We ran r²SCAN+U with independent particles and HSE06's gap, where absorption reaches 1 per μm on Ni2InSbO6 (No. 146) (gap: HSE06, wavelength: 589, thickness: 500) (remark: by direct transitions alone, 0.66 eV above the indirect gap) and found that its optical absorption edge taken at α = 1 μm⁻¹ is 3.60 eV.
When Cu2BeSiTe4 (No. 82) is calculated with r²SCAN with independent particles and HSE06's gap, where absorption reaches 1 per μm (remark: by direct transitions alone, 0.54 eV above the indirect gap), the optical absorption edge taken at α = 1 μm⁻¹ is 2.02 eV.
When Ag2HgSiSeS3 (No. 8) (gap: HSE06, wavelength: 589, thickness: 500) is calculated with r²SCAN with independent particles and HSE06's gap, where absorption reaches 1 per μm (remark: by direct transitions alone, 0.26 eV above the indirect gap), the optical absorption edge taken at α = 1 μm⁻¹ is 1.63 eV.
When TiV2O4 (No. 2) is calculated with r²SCAN+U with independent particles and r²SCAN+U's gap, where absorption reaches 1 per μm (remark: by direct transitions alone, 0.13 eV above the indirect gap), the optical absorption edge taken at α = 1 μm⁻¹ is 0.79 eV.
We ran r²SCAN with independent particles and HSE06's gap, where absorption reaches 1 per μm on GaAl3N4 (No. 6) and found that its optical absorption edge taken at α = 1 μm⁻¹ is 4.98 eV.
When Li4NH (No. 88) is calculated with r²SCAN with independent particles and HSE06's gap, where absorption reaches 1 per μm (remark: by direct transitions alone, 0.41 eV above the indirect gap), the optical absorption edge taken at α = 1 μm⁻¹ is 3.45 eV.
When BaCrO4 (Pnma) (gap: HSE06, wavelength: 589, thickness: 500) is calculated with r²SCAN with independent particles and HSE06's gap, where absorption reaches 1 per μm, the optical absorption edge taken at α = 1 μm⁻¹ is 4.42 eV.
We ran r²SCAN with independent particles and HSE06's gap, where absorption reaches 1 per μm on MgCN2 (R-3m) (remark: by direct transitions alone, 1.18 eV above the indirect gap) and found that its optical absorption edge taken at α = 1 μm⁻¹ is 6.19 eV.
When Cu2Ga2Te3S (C2) (gap: own, wavelength: 589, thickness: 500) is calculated with r²SCAN with independent particles and HSEsol's gap, where absorption reaches 1 per μm, the optical absorption edge taken at α = 1 μm⁻¹ is 1.62 eV.
When Sr2Ti3O8 (No. 12) (gap: HSE06, wavelength: 589, thickness: 500) is calculated with r²SCAN with independent particles and HSE06's gap, where absorption reaches 1 per μm (remark: by direct transitions alone, 0.22 eV above the indirect gap), the optical absorption edge taken at α = 1 μm⁻¹ is 4.77 eV.
We ran an independent-particle absorption spectrum (r²SCAN, shifted to HSE06's gap) on Sc3AlO6 (R-3) (remark: by direct transitions alone, 0.13 eV above the indirect gap) and found that its optical absorption edge taken at α = 1 μm⁻¹ is 6.42 eV.
We ran r²SCAN with independent particles and HSE06's gap, where absorption reaches 1 per μm on Bi2TiO5 (No. 36) (gap: HSE06, wavelength: 589, thickness: 500) (remark: by direct transitions alone, 0.13 eV above the indirect gap) and found that its optical absorption edge taken at α = 1 μm⁻¹ is 4.01 eV.